Compound	Theory	Result
L21 Co2FeAl(100)/tetragonal FePt(001)	r²SCAN+rVV10	ideal work of separation (W_sep) 6.53 J/m^2; minimum distance across the interface d_min 2.40 Å; work function of the film minus that of the substrate -0.298 eV
monoclinic Cu2GeS3(010)/cubic TiNiSn(110)	r²SCAN+rVV10	ideal work of separation (W_sep) 2.13 J/m^2; minimum distance across the interface d_min 2.21 Å; interface dipole potential 0.682 eV